Computed values

We ran HSE06 (partly with r²SCAN force constants) + T-matrix and Boltzmann transport on Sb on C's site in 3C-SiC in F-43m (charge +1, no free-carrier scattering, 1e20 defects/cm³) (remark: the same calculation in r2SCAN missed its lab check on dopants that give free carriers) and found that its average phonon-defect relaxation rate 1/τ at 2 THz, mass mismatch only is 1.3 ns⁻¹, its average phonon-defect relaxation rate 1/τ at 3 THz, mass mismatch only is 11 ns⁻¹, its average phonon-defect relaxation rate 1/τ at 4 THz, mass mismatch only is 89 ns⁻¹, its average phonon-defect relaxation rate 1/τ at 6 THz, mass mismatch only is 290 ns⁻¹, its average phonon-defect relaxation rate 1/τ at 8 THz, mass mismatch only is 82 ns⁻¹ and its average phonon-defect relaxation rate 1/τ at 12 THz, mass mismatch only is 73 ns⁻¹.